| Compound | Space group | Method | Result |
|---|---|---|---|
| Sn2CdO2I2 | C2/m | r²SCAN+rVV10 | density 6.066 g/cm³; mean distance to the nearest neighbour 2.396 Å; lattice constant a 12.64 Å; lattice constant b 3.894 Å; lattice constant c 8.428 Å; β of the conventional cell 123.0 ° |
| In2MoWN6 | R3 | r²SCAN+rVV10 | calculated band gap 1.6 eV |